{"compound": "W-Ru-Ir compound W3RuIr2", "space_group": "No. 123", "system": "(101) surface plane, 5.4 Å film", "method": "TM", "WF [eV]": 4.64}
{"compound": "YbHg", "space_group": "Pm-3m", "system": "(110) surface, 15.6 Å film", "method": "optB86b-vdW", "WF [eV]": 3.50}
{"compound": "Ru4Ni3", "space_group": "C2/m", "system": "(001) surface, 15.2 Å film", "method": "r²SCAN", "WF [eV]": 4.69}
{"compound": "NbWMo2Si8", "space_group": "I4/mmm", "system": "neutral Nb-on-Mo antisite, 24-atom cell, from the pure elements", "method": "PET-OMat-S (machine-learned potential)", "E_f [eV]": 0.22}
{"compound": "Al2In5SiSb6", "space_group": "No. 1", "system": "close pair", "method": "SCAN+rVV10", "calculated energy gap between occupied and unoccupied states [eV]": 0.000}
{"compound": "Bi2Sb2SeSTe4", "system": "sheet", "method": "HSEsol", "conduction band minimum below the vacuum level [eV]": 4.50}
{"compound": "barium bismuthate", "space_group": "No. 146", "system": "Pb atom occupying a Bi lattice site (site 2 of 2), 1 in 8", "method": "TASK", "net magnetic moment of the simulation cell (spin only) [μ_B]": 0.999, "maximum local spin moment [μ_B]": 0.078}
{"compound": "Pd2InSb (palladium indium antimonide)", "space_group": "No. 14", "system": "(001) surface plane, 9.2 Å film", "method": "r²SCAN", "calculated VBM–CBM gap [eV]": 0.00}